Relaxed structures from a DFT study of interstitial O near the interface of SiO2 on the polar faces of 4H-SiC

They can include metastable forms and reference structures, such as a clean host or a free molecule. Learned potentials proposed many of the starting structures, and made any amorphous part.

A periodic cell (C91H8O64Si120, charge -1, net moment 1 μB), relaxed in r2SCAN:
283
Lattice="11.0972 0 0 -0.4268 11.089 0 -0.8096 0.6209 25.9901" pbc="T T T"
C 4.936 1.663 0.63
C 3.175 7.614 0.644
C 7.972 1.055 0.734
C 4.022 4.671 0.747
C 6.179 6.847 0.665
C 8.291 9.037 0.7
C 10.864 0.116 0.765
C 1.895 2.387 0.769
C 10.025 3.062 0.79
C 7.039 3.904 0.776
C 0.98 5.309 0.769
C 9.197 6.075 0.813
C 0.196 8.294 0.806
C 5.316 9.819 0.773
C 2.332 10.567 0.759
Si 6.6 2.191 1.345
Si 3.622 2.887 1.289
Si 5.762 5.143 1.338
Si 2.724 5.891 1.317
Si 7.865 7.326 1.345
Si 4.893 8.079 1.32
Si 1.909 8.825 1.346
Si 7.045 10.328 1.273
Si 1.468 0.667 1.385
Si 0.615 3.58 1.401
Si 8.747 4.326 1.387
Si 9.995 9.507 1.382
Si 4.048 11.054 1.351
Si 9.648 1.371 1.499
Si -0.221 6.596 1.453
C 6.598 2.158 3.232
C 3.621 2.897 3.201
C 5.738 5.121 3.226
C 2.736 5.866 3.216
C 7.88 7.322 3.232
C 4.888 8.072 3.211
C 1.91 8.81 3.237
C 7.04 10.313 3.191
C 4.045 11.044 3.235
C 1.477 0.67 3.266
C 9.607 1.393 3.333
C 0.624 3.614 3.277
C 8.741 4.36 3.263
C -0.221 6.582 3.304
C 10.007 9.527 3.264
Si 4.454 6.352 3.848
Si 6.596 8.574 3.832
Si 6.182 0.43 3.86
Si 3.19 1.172 3.872
Si 0.215 1.896 3.92
Si 8.303 2.631 3.892
Si 5.318 3.387 3.853
Si 2.337 4.127 3.855
Si 10.45 4.847 3.9
Si 7.449 5.599 3.868
Si 1.488 7.089 3.893
Si 9.582 7.81 3.893
Si 3.616 9.309 3.862
Si 0.627 10.03 3.884
Si 8.728 10.756 3.897
C 4.461 6.338 5.748
C 6.595 8.557 5.738
C 6.175 0.411 5.756
C 3.19 1.16 5.772
C 0.206 1.889 5.799
C 8.302 2.627 5.774
C 5.319 3.374 5.755
C 2.347 4.116 5.758
C 10.447 4.845 5.78
C 7.451 5.591 5.757
C 1.489 7.075 5.776
C 9.585 7.803 5.777
C 3.613 9.295 5.761
C 0.625 10.024 5.781
C 8.729 10.748 5.781
Si 1.486 0.661 6.41
Si 9.582 1.389 6.39
Si 6.594 2.13 6.384
Si 3.619 2.883 6.397
Si 0.642 3.622 6.392
Si 8.732 4.355 6.381
Si 5.738 5.105 6.371
Si 2.764 5.841 6.395
Si -0.218 6.575 6.386
Si 7.868 7.323 6.372
Si 4.891 8.064 6.379
Si 1.913 8.797 6.4
Si 10.014 9.527 6.403
Si 7.019 10.272 6.398
Si 4.044 11.016 6.395
C 1.484 0.668 8.301
C 9.581 1.389 8.266
C 6.588 2.124 8.27
C 3.62 2.882 8.296
C 0.646 3.625 8.27
C 8.734 4.355 8.261
C 5.734 5.11 8.255
C 2.764 5.841 8.292
C -0.212 6.582 8.262
C 7.867 7.331 8.25
C 4.894 8.065 8.275
C 1.913 8.799 8.291
C 10.016 9.535 8.29
C 7.02 10.277 8.294
C 4.041 11.018 8.295
Si 6.998 3.856 8.85
Si 9.165 6.112 8.842
Si 7.88 0.915 8.923
Si 4.89 1.648 8.946
Si 1.914 2.399 8.929
Si 10.041 3.105 8.859
Si 4.041 4.607 8.924
Si 1.055 5.346 8.916
Si 6.169 6.831 8.9
Si 3.195 7.568 8.921
Si 0.203 8.303 8.911
Si 8.302 9.045 8.913
Si 5.316 9.783 8.929
Si 2.338 10.524 8.925
Si -0.66 11.265 8.917
C 10.05 3.095 10.72
C 6.99 3.849 10.704
C 9.164 6.118 10.693
C 7.884 0.922 10.839
C 1.914 2.408 10.834
C 4.045 4.609 10.828
C 1.054 5.344 10.824
C 6.171 6.83 10.8
C 3.199 7.574 10.825
C 0.199 8.297 10.803
C 8.301 9.046 10.809
C 5.316 9.784 10.837
C 2.333 10.526 10.815
C -0.663 11.273 10.81
C 4.889 1.646 10.873
Si 8.735 4.354 11.122
Si 1.476 0.675 11.418
Si 5.776 5.09 11.405
Si 2.772 5.848 11.444
Si -0.255 6.562 11.408
Si 7.887 7.299 11.406
Si 1.902 8.8 11.427
Si 10.018 9.542 11.41
Si 9.594 1.425 11.464
Si 6.61 2.164 11.464
Si 3.611 2.896 11.495
Si 0.603 3.617 11.454
Si 4.907 8.06 11.474
Si 7.027 10.278 11.453
Si 4.027 10.996 11.489
C 8.741 4.332 12.849
C 1.482 0.668 13.277
C 5.819 5.074 13.29
C 2.79 5.858 13.337
C -0.282 6.528 13.312
C 7.905 7.266 13.306
C 1.883 8.789 13.305
C 10.02 9.553 13.283
C 7.026 10.273 13.344
C 9.589 1.447 13.446
C 6.622 2.171 13.402
C 0.567 3.615 13.398
C 4.922 8.049 13.423
C 4.024 10.972 13.417
C 3.59 2.908 13.451
Si 7.641 5.433 13.825
Si 8.36 2.869 13.908
Si 10.204 4.786 13.867
Si 4.551 6.291 13.927
Si 1.427 7.061 13.895
Si 9.601 7.81 13.865
Si 0.622 10.037 13.896
Si 8.734 10.773 13.947
Si 6.175 0.42 13.974
Si 3.166 1.14 13.969
Si 0.232 1.868 13.994
Si 5.346 3.405 13.97
Si 2.26 4.185 13.98
Si 6.665 8.52 13.98
Si 3.558 9.207 14.049
C 8.73 4.399 15.173
H 1.279 7.126 15.343
O 9.542 7.943 15.502
O 0.676 10.201 15.545
O 6.07 0.41 15.592
O 2.96 1.023 15.606
O 5.474 3.613 15.612
O 2.036 4.481 15.578
O 4.751 6.153 15.567
O 6.988 8.559 15.618
O 8.737 10.514 15.584
O 0.433 1.653 15.663
O 3.322 8.922 15.672
Si 8.487 9.003 16.15
Si 1.533 0.536 16.229
H 8.716 4.441 16.259
Si 5.143 4.902 16.534
Si 2.356 5.112 17.022
H 10.377 1.718 17.053
O 2.396 6.728 17.122
Si 3.061 8.219 17.126
Si 6.217 0.726 17.151
O 7.431 1.77 17.341
O 3.828 4.573 17.424
O 4.874 1.433 17.729
O 6.236 5.265 17.665
O 8.744 8.956 17.723
O 4.522 8.149 17.811
O 1.213 11.478 17.832
O 10.003 1.508 17.923
O 6.065 10.385 17.879
O 1.332 4.409 18.055
O 2.08 9.083 18.086
Si 8.611 2.15 18.377
O 8.731 3.774 18.484
O 8.924 6.479 18.713
Si 5.558 9.049 18.651
Si 8.378 7.988 18.96
Si 1.466 10.306 18.953
Si 4.502 2.197 19.109
O 6.765 8.06 19.071
O 2.922 2.529 19.162
Si 5.852 5.025 19.261
O 5.397 3.486 19.413
Si 1.766 3.619 19.406
Si 8.69 5.059 19.472
O 0.052 9.999 19.662
O 8.189 1.49 19.795
H 4.84 5.951 19.756
O 4.832 9.552 19.991
O 0.466 2.931 20.08
O 7.214 5.171 20.13
O 2.486 10.649 20.188
O 4.917 1.169 20.278
O 9.04 8.582 20.297
O 2.32 4.766 20.415
O 9.802 4.849 20.62
Si 4.042 10.767 20.683
Si 10.086 9.688 20.841
Si -0.475 3.593 21.24
Si 8.694 1.19 21.296
O 9.252 10.991 21.315
O 0.992 6.766 21.568
O 9.581 2.479 21.753
Si 1.712 5.333 21.794
O -0.241 9.041 22.112
O 7.363 0.967 22.212
O 4.536 10.693 22.224
O 0.578 4.253 22.315
Si 0.226 7.623 22.714
O 2.965 5.585 22.762
Si 5.644 11.539 23.077
O 10.021 6.768 23.195
O 5.248 1.569 23.862
O 1.26 7.798 23.949
Si 3.864 5.245 24.037
O 4.151 3.697 24.089
O 8.896 4.467 24.097
O 5.298 6.018 24.092
O 2.658 1.556 24.349
O 9.798 2.047 24.329
O 3.987 8.158 24.263
O 6.737 8.272 24.267
O 2.368 10.051 24.35
O 8.736 10.399 24.327
O 6.19 10.66 24.298
O 0.026 11.249 24.334
Si 9.634 5.889 24.491
Si 4.085 2.237 24.735
Si 5.392 7.502 24.78
Si 2.476 8.486 24.773
Si 7.351 9.692 24.842
Si 1.528 11.296 24.908
Si 9.663 11.639 24.898
Si 8.826 3.136 25.056
O 7.467 2.162 25.321
O 2.946 5.611 25.324
O -0.059 5.707 25.318
O 8.572 6.772 25.35
H 1.024 3.028 25.663
H 6.252 4.528 25.671
H -0.639 8.862 25.701
H 4.477 10.454 25.67

A periodic cell (C91H8O64Si120, charge -2), relaxed in r2SCAN:
283
Lattice="11.0972 0 0 -0.4268 11.089 0 -0.8096 0.6209 25.9901" pbc="T T T"
C 3.179 7.607 0.645
C 7.972 1.037 0.747
C 4.937 1.639 0.67
C 6.165 6.819 0.653
C 8.283 9.023 0.703
C 10.867 0.104 0.777
C 1.902 2.378 0.792
C 10.027 3.045 0.801
C 7.034 3.89 0.779
C 4.044 4.619 0.768
C 0.984 5.297 0.761
C 9.204 6.065 0.791
C 0.196 8.285 0.814
C 5.315 9.804 0.79
C 2.333 10.557 0.772
Si 2.791 5.808 1.204
Si 6.597 2.18 1.342
Si 3.641 2.944 1.276
Si 5.685 5.097 1.288
Si 7.85 7.298 1.317
Si 4.89 8.053 1.304
Si 1.916 8.805 1.343
Si 7.041 10.315 1.268
Si 1.48 0.663 1.386
Si 0.624 3.576 1.393
Si 8.739 4.317 1.371
Si -0.209 6.577 1.436
Si 9.992 9.491 1.375
Si 4.049 11.046 1.361
Si 9.646 1.36 1.497
C 6.605 2.147 3.243
C 3.622 2.866 3.228
C 5.759 5.11 3.232
C 2.735 5.855 3.191
C 7.882 7.309 3.221
C 4.892 8.055 3.21
C 1.912 8.8 3.244
C 7.043 10.305 3.197
C 1.478 0.659 3.276
C 9.612 1.382 3.339
C 0.629 3.602 3.282
C 8.747 4.355 3.26
C -0.218 6.57 3.299
C 10.007 9.515 3.265
C 4.045 11.026 3.252
Si 5.315 3.387 3.848
Si 2.355 4.122 3.837
Si 4.455 6.324 3.824
Si 6.599 8.558 3.822
Si 6.179 0.425 3.857
Si 3.195 1.167 3.876
Si 0.223 1.89 3.922
Si 8.306 2.631 3.882
Si 10.454 4.839 3.888
Si 7.445 5.588 3.856
Si 1.5 7.069 3.87
Si 9.583 7.796 3.878
Si 3.62 9.293 3.855
Si 0.628 10.02 3.878
Si 8.734 10.745 3.894
C 4.464 6.339 5.744
C 6.599 8.558 5.737
C 6.179 0.412 5.761
C 3.191 1.155 5.785
C 0.21 1.89 5.805
C 8.307 2.629 5.775
C 5.325 3.374 5.762
C 2.35 4.118 5.758
C 10.452 4.846 5.778
C 7.46 5.594 5.76
C 1.492 7.076 5.772
C 9.588 7.804 5.773
C 3.617 9.293 5.764
C 0.627 10.024 5.782
C 8.731 10.75 5.784
Si 1.489 0.66 6.408
Si 9.587 1.391 6.384
Si 6.596 2.134 6.377
Si 3.623 2.884 6.388
Si 0.648 3.624 6.382
Si 8.738 4.359 6.374
Si 5.742 5.107 6.359
Si 2.769 5.842 6.382
Si -0.213 6.577 6.373
Si 7.873 7.323 6.364
Si 4.894 8.059 6.368
Si 1.914 8.795 6.391
Si 10.017 9.526 6.396
Si 7.022 10.271 6.391
Si 4.046 11.015 6.392
C 7.87 7.332 8.248
C 1.485 0.666 8.303
C 9.584 1.387 8.264
C 6.592 2.123 8.268
C 3.623 2.88 8.294
C 0.649 3.624 8.267
C 8.739 4.354 8.259
C 5.738 5.11 8.252
C 2.767 5.841 8.288
C -0.21 6.58 8.256
C 4.897 8.063 8.272
C 1.915 8.799 8.287
C 10.018 9.533 8.289
C 7.023 10.276 8.294
C 4.045 11.014 8.296
Si 7 3.855 8.842
Si 9.168 6.112 8.833
Si 7.882 0.914 8.92
Si 4.894 1.646 8.94
Si 1.918 2.398 8.923
Si 10.044 3.103 8.853
Si 4.044 4.606 8.914
Si 1.058 5.345 8.908
Si 6.172 6.829 8.893
Si 3.198 7.568 8.913
Si 0.205 8.3 8.904
Si 8.304 9.044 8.909
Si 5.318 9.781 8.927
Si 2.341 10.522 8.921
Si -0.657 11.263 8.912
C 10.053 3.091 10.715
C 6.991 3.846 10.698
C 9.166 6.118 10.686
C 7.885 0.92 10.837
C 1.915 2.406 10.83
C 4.048 4.607 10.822
C 1.056 5.343 10.817
C 6.172 6.829 10.796
C 3.202 7.575 10.818
C 0.2 8.295 10.8
C 8.302 9.044 10.81
C 5.318 9.783 10.837
C 2.336 10.524 10.813
C -0.662 11.272 10.809
C 4.892 1.644 10.872
Si 8.737 4.352 11.111
Si 1.48 0.674 11.414
Si 0.607 3.618 11.445
Si 5.778 5.091 11.398
Si 2.775 5.85 11.434
Si -0.251 6.56 11.402
Si 7.887 7.298 11.4
Si 1.905 8.8 11.425
Si 10.02 9.541 11.408
Si 9.593 1.423 11.461
Si 6.613 2.162 11.461
Si 3.613 2.895 11.49
Si 4.907 8.061 11.472
Si 7.027 10.279 11.455
Si 4.031 10.995 11.492
C 8.743 4.337 12.837
C 1.483 0.675 13.27
C 5.822 5.08 13.281
C 2.797 5.867 13.319
C -0.28 6.532 13.306
C 7.906 7.269 13.3
C 1.883 8.796 13.301
C 10.022 9.556 13.279
C 7.025 10.28 13.347
C 9.591 1.45 13.444
C 6.625 2.178 13.398
C 3.596 2.912 13.441
C 0.57 3.62 13.385
C 4.922 8.055 13.419
C 4.026 10.977 13.421
Si 7.643 5.435 13.815
Si 8.363 2.877 13.897
Si 10.206 4.788 13.856
Si 4.555 6.297 13.927
Si 1.433 7.065 13.889
Si 9.602 7.814 13.865
Si 0.623 10.046 13.897
Si 8.735 10.775 13.949
Si 6.174 0.432 13.99
Si 3.167 1.146 13.97
Si 0.237 1.875 13.994
Si 5.349 3.415 13.976
Si 2.268 4.193 13.964
Si 6.665 8.525 13.979
Si 3.556 9.209 14.057
C 8.733 4.403 15.163
H 1.284 7.13 15.335
O 2.047 4.513 15.541
O 9.539 7.945 15.497
O 0.671 10.221 15.542
O 6.068 0.464 15.604
O 2.957 1.029 15.601
O 5.481 3.632 15.608
O 4.764 6.165 15.558
O 6.987 8.56 15.612
O 8.737 10.512 15.579
O 0.443 1.673 15.653
O 3.31 8.917 15.671
Si 1.53 0.553 16.24
H 8.718 4.443 16.25
Si 8.483 9.004 16.155
Si 5.144 4.919 16.545
Si 2.337 5.106 17.015
H 10.373 1.822 17.071
O 2.38 6.729 17.109
Si 3.038 8.222 17.14
Si 6.178 0.766 17.181
O 7.388 1.807 17.399
O 3.818 4.583 17.403
O 4.819 1.454 17.743
O 6.238 5.292 17.662
O 8.738 8.951 17.719
O 4.499 8.169 17.818
O 1.213 11.497 17.837
O 9.958 1.509 17.884
O 1.286 4.339 17.949
O 6.031 10.404 17.864
O 2.053 9.1 18.076
Si 8.601 2.174 18.415
O 8.736 3.796 18.516
O 8.924 6.497 18.75
Si 5.537 9.072 18.657
Si 8.361 8.001 18.975
Si 1.452 10.321 18.968
Si 4.462 2.252 19.129
O 6.746 8.078 19.052
O 2.904 2.634 19.214
Si 5.853 5.048 19.275
O 5.434 3.496 19.369
Si 1.688 3.702 19.408
Si 8.707 5.073 19.527
H 4.829 5.976 19.723
O 0.031 10.022 19.658
O 8.221 1.488 19.826
O 0.412 2.913 20.029
O 4.826 9.588 19.995
O 7.213 5.196 20.146
O 2.481 10.662 20.192
O 4.89 1.208 20.28
O 1.999 4.971 20.297
O 8.989 8.644 20.297
O 9.816 4.87 20.667
Si 4.038 10.804 20.694
Si 10.084 9.695 20.861
Si 8.736 1.228 21.339
Si -0.398 3.625 21.266
O 9.281 11.01 21.368
O 1.248 6.801 21.737
O 9.618 2.517 21.776
O 3.691 4.925 21.956
Si 1.98 5.301 21.976
O -0.238 8.979 22.072
O 7.386 1.012 22.244
O 4.556 10.736 22.226
O 0.688 4.2 22.317
Si 0.292 7.595 22.742
Si 5.647 11.597 23.093
O 10.067 6.713 23.163
Si 3.881 5.159 23.557
O 2.346 5.647 23.69
O 5.227 1.633 23.849
O 5.205 6.05 23.989
O 8.868 4.455 24.114
O 1.086 8.006 24.095
O 9.791 2.028 24.339
O 4.167 3.802 24.345
O 3.94 8.181 24.265
O 6.681 8.281 24.275
O 8.727 10.383 24.346
O 6.184 10.7 24.313
O 0.034 11.24 24.349
O 2.649 1.605 24.381
O 2.435 10.115 24.377
Si 9.648 5.871 24.468
Si 4.078 2.29 24.774
Si 5.324 7.472 24.752
Si 2.445 8.531 24.783
Si 7.32 9.688 24.837
Si 1.541 11.327 24.915
Si 9.665 11.622 24.901
Si 8.825 3.123 25.061
O 7.471 2.138 25.338
O -0.081 5.649 25.329
O 8.592 6.78 25.328
H 1.042 3.038 25.685
H 6.208 4.509 25.673
H -0.625 8.852 25.709
H 4.469 10.446 25.687

A periodic cell (C91H8O64Si120, charge +2), relaxed in HSE06:
283
Lattice="11.0972 0 0 -0.4268 11.089 0 -0.8096 0.6209 25.9901" pbc="T T T"
C 0.769 4.759 0.263
C 4.01 4.654 0.522
C 3.204 7.678 0.65
C 7.909 1.011 0.743
C 4.921 1.643 0.651
C 1.9 2.302 0.746
O 1.212 5.918 0.71
C 6.163 6.861 0.703
C 8.265 9.028 0.701
C 10.83 0.126 0.761
C 9.918 2.98 0.756
C 7.016 3.89 0.776
C 9.263 6.027 0.757
C 0.185 8.373 0.808
C 5.303 9.833 0.781
C 2.325 10.554 0.753
Si 3.62 2.886 1.257
Si 5.741 5.134 1.317
Si 2.962 5.989 1.304
Si 7.016 10.317 1.294
Si 1.454 0.605 1.397
Si 6.575 2.17 1.373
Si 0.513 3.313 1.39
Si 8.723 4.297 1.393
Si 7.858 7.328 1.354
Si 4.913 8.124 1.352
Si 1.916 8.855 1.376
Si 9.951 9.545 1.395
Si 4.033 11.054 1.373
Si 9.572 1.317 1.505
Si -0.298 6.782 1.501
C 6.587 2.158 3.244
C 3.616 2.901 3.162
C 0.614 3.623 3.209
C 8.733 4.363 3.248
C 5.728 5.118 3.202
C 2.771 5.865 3.154
C 7.884 7.319 3.226
C 4.886 8.083 3.225
C 1.908 8.82 3.244
C 7.031 10.316 3.199
C 4.032 11.043 3.243
C 1.463 0.668 3.262
C 9.591 1.391 3.329
C -0.212 6.586 3.284
C 9.993 9.533 3.265
Si 2.348 4.125 3.82
Si 6.167 0.434 3.879
Si 3.183 1.179 3.872
Si 0.2 1.887 3.928
Si 8.289 2.636 3.902
Si 5.307 3.391 3.861
Si 10.434 4.846 3.882
Si 7.439 5.598 3.867
Si 4.479 6.359 3.867
Si 1.511 7.101 3.881
Si 9.568 7.828 3.914
Si 6.597 8.581 3.854
Si 3.615 9.32 3.887
Si 0.613 10.034 3.905
Si 8.716 10.757 3.922
C 5.309 3.388 5.745
C 2.338 4.133 5.716
C 10.446 4.856 5.748
C 7.444 5.601 5.742
C 4.458 6.352 5.741
C 1.494 7.081 5.749
C 6.594 8.57 5.738
C 6.169 0.422 5.757
C 3.182 1.178 5.759
C 0.2 1.908 5.785
C 8.295 2.639 5.767
C 9.586 7.812 5.773
C 3.61 9.31 5.765
C 0.62 10.036 5.78
C 8.723 10.761 5.785
Si 1.482 0.677 6.415
Si 9.575 1.403 6.397
Si 6.583 2.143 6.39
Si 3.61 2.898 6.395
Si 0.639 3.637 6.386
Si 8.729 4.366 6.379
Si 5.733 5.114 6.378
Si 2.764 5.848 6.394
Si -0.215 6.582 6.382
Si 7.863 7.332 6.378
Si 4.888 8.077 6.391
Si 1.91 8.808 6.407
Si 10.01 9.54 6.417
Si 7.014 10.284 6.413
Si 4.037 11.034 6.406
C 8.734 4.365 8.243
C 5.728 5.119 8.245
C -0.211 6.587 8.242
C 7.863 7.339 8.238
C 1.478 0.679 8.29
C 9.577 1.399 8.255
C 6.581 2.133 8.259
C 3.612 2.894 8.281
C 0.645 3.636 8.251
C 2.76 5.847 8.276
C 4.888 8.072 8.269
C 1.908 8.803 8.281
C 10.011 9.541 8.285
C 7.014 10.287 8.289
C 4.034 11.029 8.288
Si 6.994 3.864 8.843
Si 9.163 6.121 8.832
Si 7.874 0.925 8.926
Si 4.882 1.66 8.949
Si 1.91 2.409 8.932
Si 10.041 3.113 8.855
Si 4.035 4.614 8.927
Si 1.054 5.352 8.919
Si 6.165 6.838 8.9
Si 3.19 7.572 8.927
Si 0.198 8.307 8.911
Si 8.296 9.053 8.915
Si 5.308 9.792 8.935
Si 2.331 10.531 8.925
Si -0.665 11.274 8.918
C 10.054 3.099 10.706
C 6.984 3.853 10.684
C 9.163 6.127 10.671
C 7.878 0.929 10.825
C 1.907 2.417 10.827
C 4.039 4.615 10.822
C 1.052 5.348 10.817
C 6.166 6.836 10.786
C 3.193 7.573 10.82
C 0.194 8.3 10.79
C 8.295 9.051 10.797
C 5.309 9.79 10.827
C 2.326 10.531 10.802
C -0.669 11.281 10.798
C 4.879 1.657 10.866
Si 8.733 4.36 11.097
Si 1.471 0.682 11.413
Si 5.772 5.098 11.395
Si -0.257 6.566 11.403
Si 7.883 7.304 11.395
Si 1.897 8.805 11.424
Si 10.013 9.548 11.401
Si 7.02 10.286 11.447
Si 9.587 1.432 11.461
Si 6.606 2.17 11.457
Si 3.601 2.907 11.507
Si 0.603 3.627 11.464
Si 2.765 5.849 11.46
Si 4.902 8.066 11.472
Si 4.021 11.005 11.487
C 8.74 4.342 12.817
C 1.475 0.683 13.264
C 5.818 5.085 13.268
C -0.285 6.535 13.296
C 7.902 7.272 13.283
C 1.878 8.8 13.292
C 10.016 9.562 13.263
C 7.02 10.284 13.328
C 9.582 1.457 13.428
C 6.62 2.181 13.382
C 0.563 3.63 13.408
C 2.784 5.863 13.357
C 4.92 8.059 13.406
C 4.017 10.984 13.401
C 3.582 2.926 13.46
Si 10.193 4.796 13.847
Si 7.639 5.44 13.794
Si 9.597 7.818 13.848
Si 8.355 2.885 13.877
Si 4.556 6.301 13.924
Si 1.421 7.075 13.896
Si 0.618 10.05 13.884
Si 8.729 10.779 13.931
Si 6.167 0.433 13.966
Si 3.16 1.152 13.964
Si 0.224 1.877 13.995
Si 5.348 3.418 13.962
Si 2.246 4.2 14.043
Si 6.665 8.53 13.964
Si 3.555 9.218 14.036
C 8.72 4.411 15.132
H 1.26 7.146 15.343
O 9.542 7.949 15.475
O 0.67 10.217 15.526
O 6.05 0.44 15.579
O 2.95 1.033 15.592
O 5.511 3.631 15.59
O 4.792 6.163 15.55
O 6.995 8.566 15.591
O 3.324 8.94 15.65
O 8.737 10.518 15.559
O 0.423 1.66 15.652
O 1.99 4.486 15.657
Si 8.491 9.008 16.125
Si 1.526 0.547 16.216
H 8.703 4.452 16.217
Si 5.182 4.915 16.518
Si 6.213 0.746 17.141
H 10.399 1.754 17.095
Si 2.399 5.138 17.09
O 2.437 6.751 17.086
Si 3.071 8.246 17.109
O 7.445 1.772 17.308
O 3.876 4.572 17.405
O 6.265 5.276 17.656
O 8.754 8.952 17.694
O 4.887 1.459 17.753
O 4.524 8.189 17.799
O 1.212 11.495 17.818
O 6.063 10.406 17.863
O 10.013 1.544 17.954
O 2.07 9.095 18.059
O 1.507 4.593 18.329
Si 8.597 2.153 18.368
O 8.704 3.773 18.505
Si 5.573 9.069 18.635
O 8.943 6.478 18.699
Si 8.384 7.984 18.925
Si 1.472 10.319 18.925
O 6.777 8.073 19.044
Si 4.556 2.217 19.146
Si 5.866 5.04 19.247
O 2.993 2.603 19.285
O 5.477 3.487 19.428
Si 8.678 5.072 19.465
Si 1.886 3.705 19.636
H 4.818 5.938 19.725
O 0.071 10.017 19.668
O 8.155 1.457 19.767
O 4.867 9.556 19.993
O 7.213 5.234 20.132
O 0.532 3 20.181
O 2.504 10.658 20.151
O 4.957 1.165 20.299
O 9.052 8.574 20.266
O 9.767 4.846 20.64
Si 4.049 10.763 20.652
Si 10.078 9.689 20.802
O 2.421 4.649 20.885
Si 8.66 1.157 21.256
Si -0.529 3.582 21.254
O 9.228 10.967 21.312
O 9.534 2.448 21.725
O 1.037 6.694 21.78
O -0.264 9.023 22.094
O 7.345 0.935 22.21
Si 1.625 5.229 22.162
O 4.494 10.673 22.219
O 0.371 4.218 22.481
Si 0.157 7.632 22.743
Si 5.604 11.527 23.032
O 9.88 6.771 23.113
O 2.471 5.482 23.538
O 5.214 1.578 23.82
O 8.543 4.404 24.055
O 1.059 7.856 24.102
Si 9.316 5.814 24.237
O 9.672 2.027 24.314
O 4.092 3.708 24.269
O 5.054 5.993 24.326
O 3.888 8.159 24.285
O 6.661 8.239 24.301
O 2.305 10.077 24.315
O 6.135 10.649 24.284
O -0.025 11.292 24.348
O 2.629 1.566 24.376
O 8.696 10.367 24.354
Si 3.651 5.185 24.598
Si 4.079 2.198 24.747
Si 5.29 7.519 24.82
Si 2.389 8.537 24.76
Si 7.285 9.685 24.828
Si 1.482 11.316 24.895
Si 9.599 11.634 24.883
Si 8.655 3.061 25.023
O -0.335 5.323 25.047
O 8.582 6.747 25.327
O 7.344 2.087 25.353
H 1.013 2.904 25.643
H 6.217 4.495 25.672
H -0.661 8.922 25.707
H 4.471 10.457 25.679
